DFT results

r²SCAN gives SrPtF (R-3m) a cell volume per atom of 20.7 Å^3/atom.